| crystal | symmetry | system | method | remark | result |
|---|---|---|---|---|---|
| V5Mo2 | C2/m | (100) surface, 4.5 Å film | r²SCAN+SOC | - | mean density of states in a window of roughly ±0.2 eV centred on EF 1.217 states/eV per atom |
| hexagonal CaZnGe (calcium zinc germanide) | P63/mmc, #194 | (11-20) face, 6.4 Å slab | vdW-DF3-opt1 | - | calculated band gap 0.00 eV |
| trigonal HfNb2C3 (hafnium niobium carbide) | P-3m1, #164 | (10-10) face, 8.3 Å slab | DFT (LDA) | doubtful: it includes the strain energy of another functional's geometry | specific surface energy 4.08 J/m2 |
| MgCd7Te8 | Cm | Cl substituting for Te (site 3 of 8), 1 in 24 | r²SCAN+D4+SOC | doubtful: it includes the strain energy of another functional's geometry | substitution energy 0.48 eV |
| rhombohedral Ga2In2STe3 | R3m, #160 | neutral Te antisite on the In site (Te_In) (next to 3 S and 3 Te), 32-atom host supercell | DFT (LDA) | - | mean density of states in a window of roughly ±0.4 eV centred on EF 0.401 states/eV per atom |
| orthorhombic Ti4CdCu intermetallic | Pmmn, #59 | - | PET-OMat-S (machine-learned potential) | - | shear modulus (VRH average) 45.54 GPa; polycrystalline Young's modulus (Hill) 119.7 GPa; ω_max(Γ) of the simulation cell 306.2 cm^-1; polycrystalline Poisson's ratio ν (Hill average) 0.314; longitudinal sound velocity vl (polycrystalline) 5.294 km/s; polycrystalline transverse sound velocity 2.758 km/s |
| tetragonal Y4AgAl3 intermetallic | P4/mmm, #123 | (110) face, 12.6 Å slab | hybrid DFT (HSE06) | - | work function φ 3.48 eV |
| Ru4Ir | P-6m2 | - | hybrid DFT (HSE06) | - | mean density of states in a window of roughly ±0.4 eV centred on EF 0.606 states/eV per atom |
| orthorhombic Fe3Ni intermetallic | Immm, #71 | (100) face, 8.6 Å slab | mBEEF | doubtful: it includes the strain energy of another functional's geometry | specific surface energy 2.24 J/m2 |
| orthorhombic Ga3PAs2 | C2221, #20 | neutral As antisite on the P site (As_P), 24-atom host supercell | DFT (r2SCAN) | - | average outward relaxation of the first-neighbor shell around the defect 0.057 Å; greatest distance moved by any host atom 0.059 Å |
| Re2STe3 | P-1 | sheet, 1 layer | r²SCAN+D3(BJ) | - | CBM depth below vacuum 3.94 eV |
| Ru2CoNi2Al5 | P4mm | - | rev-vdW-DF2 | doubtful: it includes the strain energy of another functional's geometry | formation energy per atom -0.67 eV/atom |